Simulation summary

Within PBE, a monoclinic GeSi3Ti2(100) slab (C2, #5) (8.5 Å film) is found to have a mean NN distance of 2.557 Å, a slab thickness d between the centres of the outermost atoms of 6.582 Å and a smallest interatomic separation of 2.506 Å.
an orthorhombic BaCuO3Sr(010) slab (Imm2, #44) (4.0 Å film) was studied in LDA, where its mean NN distance equals 2.064 Å, its slab thickness d between the centres of the outermost atoms equals 2.833 Å and its smallest interatomic separation equals 1.838 Å.